DFT results

TiTaRu2 (space group Cmmm) by rev-vdW-DF2 -> DOS near EF (about ±0.4 eV) 1.060 states/eV per atom